LC-ωPBE-D3(BJ)/SMD//B3LYP-D4 with no outer waters predicts that [La(H$_2$O)$_9$]³⁺ + C$_2$H$_4$NO$_2$⁻ ⇌ [La(C$_2$H$_4$NO$_2$)(H$_2$O)$_8$]²⁺ + H$_2$O in water (ligand, in any protonation state: glycinate) (remark: the same calculation in ωB97M-V/SMD missed its lab check; the method's mean absolute error on like measurements is 8.8 log units) has a common logarithm of the equilibrium binding constant at 25 °C of 5.3.

r2SCAN+rVV10 gives CaTiO$_3$ (perovskite, 8 f.u. cell, 2 Zr in place of Ti) (one SQS supercell relaxed to zero stress, P21 symmetry, pseudocubic a ≤ b ≤ c) (remark: not checked against measurements; functionals give different space groups; includes local shifts around the defects) an avg. Ti polar shift ∥ a of 0.000 Å, an average polar displacement of Ti along b of 0.000 Å, a mean polar displacement Δ_Ti along c of 0.006 Å and an ionic polarization calculated from formal charges of 0.2 μC/cm2.

DD-r2SCAN gives an interstitial rhodium atom in beta-Si$_3$N$_4$ (net spin moment: 1 μB for charge +2, 2 μB for charge +1) (remark: a lower electronic state was found; such values missed their lab check) a vertical emission energy for radiative electron capture at charge state +2 of 5.11 eV and a vertical valence-band-to-defect transition energy, initial charge +2 of 1.84 eV.

harmonic transition-state theory on RPBE//rev-vdW-DF2 gives the reaction star-C4* → CCC* + C* on Co/Si-terminated CoSi(100) (star-C4: three bare carbon atoms around a fourth) a log10(k$_f$/s⁻¹) at 200 °C of -1.7, a log10(k$_f$/s⁻¹) at 300 °C of 1.0 and a log10(k$_f$/s⁻¹) at 400 °C of 2.9.

LDA gives Pr-doped monoclinic ZrO$_2$ (P21/c) with Pr on 6.25% of cation sites and charge-compensating vacancies on 1.56% of O sites (zero stress, one Zr$_{30}$Pr$_2$O$_{63}$ special quasirandom structure (SQS)) (remark: not checked against measurements) a min(a$_{pc}$, b$_{pc}$, c$_{pc}$) of 5.107 Å, an intermediate pseudo-cubic cell parameter of 5.215 Å and a maximum pseudocubic lattice parameter of 5.249 Å.

HISS predicts that an O vacancy near the interface of amorphous HfO2 on amorphous InGaZn4O7 (0.2 Å into the amorphous HfO2 from interface 1) (remark: one site in one model; one charge is only metastable; the defect moves or rebonds away from this site; includes a wider rearrangement of the stack; a lower structure may be missing; the same calculation in HSE06 missed its lab check) has a (+2/+1) charge transition level above the VBM of amorphous InGaZn$_4$O$_7$ of 6.03 eV.

scalar-relativistic PBE0 predicts that a system of two uncharged Tl atoms in free space (vs. E$_{cm}$, classical scattering on the repulsive part of V(r), lowest state found) (remark: not checked against measurements) has a diffusion cross-section Q⁽¹⁾ at E = 100 eV of 6.32 Å², a diffusion cross-section Q⁽¹⁾ at E = 300 eV of 4.22 Å², a diffusion cross-section Q⁽¹⁾ at E = 1000 eV of 2.48 Å² and a diffusion cross-section Q⁽¹⁾ at E = 3000 eV of 1.43 Å².

scalar-relativistic r2SCAN gives a two-atom system of uncharged Sr and Os in free space (lowest unrestricted SCF solution located) a net number of unpaired electrons at 1.4 Å of 0.00, a net number of unpaired electrons at 1.5 Å of 0.00, a net number of unpaired electrons at 1.6 Å of 0.00, a net number of unpaired electrons at 1.8 Å of 2, a net number of unpaired electrons at 2 Å of 2 and a net number of unpaired electrons at 2.2 Å of 2.

rev-vdW-DF2 gives cyclo[CCCCHCHCH] adsorbed on Ir(211) a minimum bond length from adsorbed-species carbon to surface iridium of 1.99 Å, a max. C-C bond length (adsorbate) of 1.45 Å and an internal C-H bond length of the adsorbate of 1.09 Å.

B2GP-PLYP-D3(BJ)//ωB97X-D3(BJ) gives gaseous AgI (name: silver monoiodide) (remark: not checked against measurements; includes a large, rough spin-orbit shift) an adiabatic ionisation energy of 8.57 eV.

transition-state theory on HSE06-D3(BJ)//r2SCAN+rVV10 predicts that tetrakis(dimethylamido)hafnium adsorbed on a full inhibitor layer of trimethoxy(propyl)silane (bound by Si(nPr)(OMe)3 + H* → SiC5H13O2* + CH4O; 2.5 per nm²), less one molecule per cell, on amorphous HfO2 with 6.7 OH per nm² (1.19 nm² cell) (remark: not checked against measurements; one patch of a glass that a learned potential made; with estimated vibrations) has an Arrhenius activation energy of molecular desorption at 250 °C of 0.90 eV, a log10 of the rate coefficient for molecular desorption in s⁻¹ at 150 °C of 8.3, a log10 of the rate coefficient for molecular desorption in s⁻¹ at 250 °C of 10.4 and a log10 of the rate coefficient for molecular desorption in s⁻¹ at 350 °C of 11.8.

rev-vdW-DF2 gives the decomposition of surface-bound CH$_3$NH to surface-bound CH$_3$ and NH on silicon-terminated tetragonal WSi$_2$(112) (remark: this method missed its lab check; the surface itself rearranges) an E$_a$ from the adsorbed reactant of 2.36 eV.